With DFT-PBE, we obtain for CNTaW [Pmm2, No. 25] a D(E) averaged from about 0.4 eV below to about 0.4 eV above EF of 0.102 states/eV per atom.

With DFT-PBEsol, we obtain for ordered Ti3In0.5Al0.5C [P4/mmm, No. 123] (remark: doubtful: the average over energy may be far from the value at the Fermi level itself, and can even change the other way) a D(E) averaged from about 0.4 eV below to about 0.4 eV above EF of 0.664 states/eV per atom.

Calculations on Hf2N6TaZr3 [P3m1, No. 156] with DFT (r2SCAN) yield a D(E) averaged from about 0.4 eV below to about 0.4 eV above EF of 0.274 states/eV per atom.

With DFT (LDA), we obtain for a neutral V_Si center in tetragonal MoSi2 (cell size N_atoms = 27) a D(E) averaged from about 0.4 eV below to about 0.4 eV above EF of 0.370 states/eV per atom.

Calculations on Cu3Au-type Au3Li with DFT-PBE (remark: doubtful) yield a D(E) averaged from about 0.4 eV below to about 0.4 eV above EF of 0.249 states/eV per atom.

Calculations on a C_P center (next to 1 Mo, 3 Ta and 2 W) in MoP3TaW [Cm, No. 8] (C doping level: 16.7%) with vdW-DF-C09 yield a D(E) averaged from about 0.4 eV below to about 0.4 eV above EF of 0.372 states/eV per atom.

With DFT (LDA), we obtain for fluorite-type Al2Cu a D(E) averaged from about 0.4 eV below to about 0.4 eV above EF of 0.275 states/eV per atom.

With PBE+D3(BJ), we obtain for As substituting for S (site 4 of 4) in WMoS2Te2 [Pm] (12.5% As) (remark: doubtful: the average over energy may be far from the value at the Fermi level itself, and can even change the other way) a D(E) averaged from about 0.4 eV below to about 0.4 eV above EF of 0.322 states/eV per atom.

Calculations on Zn substituting for Ge in W2GeSi3 [P2/m] (1 in 4) with rev-vdW-DF2 yield a D(E) averaged from about 0.4 eV below to about 0.4 eV above EF of 0.251 states/eV per atom.

With DFT (LDA), we obtain for A15 Cr3Si a D(E) averaged from about 0.4 eV below to about 0.4 eV above EF of 0.687 states/eV per atom.

Calculations on Sb substituting for Sn (site 6 of 6) in Sn3Ge5 [Pm] (16.7% Sb) with LAK yield a D(E) averaged from about 0.4 eV below to about 0.4 eV above EF of 0.246 states/eV per atom.

Calculations on gray antimony (Sb) with AM05 (remark: doubtful) yield a D(E) averaged from about 0.4 eV below to about 0.4 eV above EF of 0.145 states/eV per atom.

Calculations on a neutral Hf_Ta center in C2HfTa [R-3m, No. 166] (cell size N_atoms = 28) with DFT-PBE yield a D(E) averaged from about 0.4 eV below to about 0.4 eV above EF of 0.248 states/eV per atom.

Calculations on a neutral W_i center in MoNbS8W2 [P-6m2, No. 187] (cell size N_atoms = 36) with optB86b-vdW (remark: doubtful: the cells may differ in a second way, such as a distortion that only some of them made, so their differences needn't come from the stated change) yield a D(E) averaged from about 0.4 eV below to about 0.4 eV above EF of 0.369 states/eV per atom.

Calculations on a neutral Sb_P center in In3PSb2 [P3m1, No. 156] (cell size N_atoms = 24) with DFT-PBEsol yield a D(E) averaged from about 0.4 eV below to about 0.4 eV above EF of 0.062 states/eV per atom.

With LAK, we obtain for a Sb_Si center (site 1 of 4) in PdPt2Si4Ti [Pm, No. 6] (Sb doping level: 25%) a D(E) averaged from about 0.4 eV below to about 0.4 eV above EF of 0.511 states/eV per atom.

With DFT-PBE, we obtain for a neutral V_N center in MoNTi [P3m1, No. 156] (cell size N_atoms = 27) a D(E) averaged from about 0.4 eV below to about 0.4 eV above EF of 0.556 states/eV per atom.

With DFT (r2SCAN), we obtain for a neutral Ta_Al center (site 1 of 6) in ordered TiTa0.5Nb0.5Al6 [Pmmm, No. 47] (cell size N_atoms = 32) a D(E) averaged from about 0.4 eV below to about 0.4 eV above EF of 0.297 states/eV per atom.

Calculations on B2 AlCo with DFT (r2SCAN) (remark: doubtful) yield a D(E) averaged from about 0.4 eV below to about 0.4 eV above EF of 0.365 states/eV per atom.

With DFT (r2SCAN), we obtain for O substituting for C (site 1 of 3) in SnC [P3m1] (1 in 12) a D(E) averaged from about 0.4 eV below to about 0.4 eV above EF of 0.086 states/eV per atom.

Calculations on NiZnAs2Te2 [Pmn21] with r2SCAN+rVV10 yield a D(E) averaged from about 0.4 eV below to about 0.4 eV above EF of 0.236 states/eV per atom.

Calculations on a Ni_Mo center in Mo (1/32 substitution) with DFT (LDA) yield a D(E) averaged from about 0.4 eV below to about 0.4 eV above EF of 0.734 states/eV per atom.

With LAK, we obtain for a neutral V_Hf center (next to 4 C and 2 N) in C3Hf4N [Pm-3m, No. 221] (cell size N_atoms = 32) a D(E) averaged from about 0.4 eV below to about 0.4 eV above EF of 0.155 states/eV per atom.

With DFT (r2SCAN), we obtain for ordered Hf0.75Ti0.25N [I4/mmm, No. 139] a D(E) averaged from about 0.4 eV below to about 0.4 eV above EF of 0.356 states/eV per atom.

With LAK, we obtain for Se2SnTe2W [P-1, No. 2] a D(E) averaged from about 0.4 eV below to about 0.4 eV above EF of 0.448 states/eV per atom.

Calculations on Mo2NbS6 [Cm, No. 8] with r2SCAN+rVV10 (remark: doubtful) yield a D(E) averaged from about 0.4 eV below to about 0.4 eV above EF of 0.323 states/eV per atom.

With DFT-PBE, we obtain for Pd (remark: doubtful) a D(E) averaged from about 0.4 eV below to about 0.4 eV above EF of 1.605 states/eV per atom.

Calculations on Mo3N4Ti [P-6m2, No. 187] with DFT (LDA) yield a D(E) averaged from about 0.4 eV below to about 0.4 eV above EF of 0.428 states/eV per atom.

With RPBE, we obtain for AgAl6AuLa2 [Cmm2, No. 35] a D(E) averaged from about 0.4 eV below to about 0.4 eV above EF of 0.284 states/eV per atom.

Calculations on AgAlLi2 [F-43m, No. 216] with DFT (r2SCAN) yield a D(E) averaged from about 0.4 eV below to about 0.4 eV above EF of 0.314 states/eV per atom.

Calculations on an In_Ag center in AgAlLi5Sn [R3m, No. 160] (1/4 substitution) with PBE+D3(BJ) yield a D(E) averaged from about 0.4 eV below to about 0.4 eV above EF of 0.293 states/eV per atom.

With DFT-PBE, we obtain for W a D(E) averaged from about 0.4 eV below to about 0.4 eV above EF of 0.466 states/eV per atom.